{"compound": "Ir", "space_group": "#225", "system": "Ir-site Rh at the (111) ISF", "method": "RPBE on r2SCAN geometries", "remark": "not checked against measurements", "segregation energy at the site closest to the fault plane (negative = bound) [eV]": -0.046}
{"compound": "Al", "space_group": "Fm-3m", "system": "interstitial H at the coherent twin boundary on (111)", "method": "RPBE on rescaled r2SCAN geometries (VASP)", "remark": "not checked against measurements", "segregation energy at the lowest-energy site in the fault (negative = bound) [eV]": -0.032}
{"compound": "intermetallic RuAl", "space_group": "#221", "system": "vanadium on a ruthenium site at an antiphase domain boundary lying on (110), R = 1/2[1-11], after in-plane sliding away from the ideal structure", "method": "PBEsol on r2SCAN geometries", "remark": "not checked against measurements; the reference site may not be converged; the guest's magnetic state differs between sites; this method finds another magnetic state", "segregation energy at the site closest to the fault plane (negative = bound) [eV]": -0.262}
{"compound": "gallium arsenide GaAs", "space_group": "#216", "system": "titanium on a gallium site at an antiphase domain boundary lying on (110), laterally displaced from the ideal structure, net charge +1 e (e > 0)", "method": "HSE06 on r2SCAN geometries (VASP)", "remark": "not checked against measurements", "segregation energy at the site closest to the fault plane (negative = bound) [eV]": 0.528, "ΔE_seg (most favorable site near the fault, negative = segregation favored) [eV]": -0.029}
{"compound": "InSb", "space_group": "F-43m", "system": "Ge on Sb's site at the intrinsic stacking fault on (111), charge -1", "method": "r2SCAN (VASP)", "remark": "not checked against measurements; uncertain by about 0.005 eV from the potential step across the fault", "dopant segregation energy at the site closest to the fault plane, taken from the side of the polar fault with the lower dopant energy, negative values meaning segregation is favored [eV]": 0.040, "dopant segregation energy at the most favorable site near the fault, taken from the side of the polar fault with the lower dopant energy, negative values meaning segregation is favored [eV]": 0.012}
{"compound": "Mo", "space_group": "#229", "system": "substitutional Cr on the Mo site at the maximum of the generalized stacking fault energy (GSFE) curve for 1/2[1-11] slip on the (110) plane", "method": "PBEsol on r2SCAN geometries", "remark": "not checked against measurements; the guest's magnetic state differs between sites; this method finds another magnetic state", "segregation energy at the site closest to the fault plane (negative = bound) [eV]": -0.001}
{"compound": "cadmium telluride CdTe", "space_group": "#216", "system": "P replacing Te at the coherent twin interface with (111) twin plane, rotational twin, charge state -1", "method": "PBEsol on r2SCAN geometries", "remark": "not checked against measurements", "dopant segregation energy at the site closest to the fault plane, taken from the side of the polar fault with the lower dopant energy, negative values meaning segregation is favored [eV]": 0.019, "dopant segregation energy at the most favorable site near the fault, taken from the side of the polar fault with the lower dopant energy, negative values meaning segregation is favored [eV]": 0.009}
{"compound": "Rh", "space_group": "Fm-3m", "system": "Ru on Rh's site at the intrinsic stacking fault on (111)", "method": "PBEsol on r2SCAN geometries", "remark": "not checked against measurements", "segregation energy at the site closest to the fault plane (negative = bound) [eV]": -0.048}
{"compound": "W", "space_group": "#229", "system": "substitutional Te on the W site at the maximum of the generalized stacking fault energy (GSFE) curve for 1/2[1-11] slip on the (110) plane", "method": "PBEsol on r2SCAN geometries", "remark": "not checked against measurements", "segregation energy at the site closest to the fault plane (negative = bound) [eV]": -1.285}
{"compound": "Ru", "space_group": "P63/mmc", "system": "Si on Ru's site at the I2 stacking fault on (0001)", "method": "PBEsol on r2SCAN geometries", "remark": "not checked against measurements", "segregation energy at the site closest to the fault plane (negative = bound) [eV]": -0.348}
{"compound": "SiC", "space_group": "#186", "system": "tellurium substituting for silicon at a (0001) quadruple Shockley-type stacking fault, (4,4) in Zhdanov notation,, polytype 4H, Zhdanov numbers along the outward normal of the Si face, net charge 0", "method": "DFT-r2SCAN", "remark": "not checked against measurements", "segregation energy at the site closest to the fault plane (negative = bound) [eV]": -0.148, "ΔE_seg (most favorable site near the fault, negative = segregation favored) [eV]": -0.295}
{"compound": "Pt", "space_group": "#225", "system": "Pt-site Cr at the (111) ISF", "method": "RPBE on r2SCAN geometries", "remark": "not checked against measurements", "segregation energy at the site closest to the fault plane (negative = bound) [eV]": 0.040, "ΔE_seg (most favorable site near the fault, negative = segregation favored) [eV]": -0.027}
{"compound": "Pt in place of one Si atom 3.1 Å below the Ni-terminated δ-Ni2Si(100) surface", "system": "axes b < a < c", "method": "RPBE on rescaled rev-vdW-DF2 geometries", "remark": "the same calculation in rev-vdW-DF2 missed its lab check on pure metals; a whole plane shifted sideways, so it may depend on the slab's size", "E_seg (vs. equivalent site 3.5 Å deep, negative when this site is preferred) [eV]": -0.11}
{"compound": "intermetallic Al3Sc", "space_group": "#221", "system": "Mo replacing Al at the coherent twin interface with (111) twin plane, mirror-related twin domains", "method": "PBEsol on rescaled r2SCAN geometries (VASP)", "remark": "not checked against measurements", "segregation energy at the site closest to the fault plane (negative = bound) [eV]": -0.106}
{"compound": "As_Nb in NbSi2(10-12) (Si-terminated, site depth 1.2 Å)", "system": "As shifts off the site during geometry optimization", "method": "r2SCAN+rVV10 on rescaled rev-vdW-DF2 geometries", "remark": "the same calculation in rev-vdW-DF2 missed its lab check on pure metals; metastable, as a structure with a displaced host atom lies lower; reference state: metastable, as a structure with a displaced host atom lies lower", "E_seg (vs. equivalent site 4.1 Å deep, negative when this site is preferred) [eV]": -2.02}
{"compound": "gallium nitride GaN", "space_group": "#186", "system": "Y_Ga at the PSF on the (11-20) plane, R = 1/2[1-101], q = 0", "method": "HSE06 on r2SCAN geometries", "remark": "not checked against measurements", "segregation energy at the site closest to the fault plane (negative = bound) [eV]": -0.315}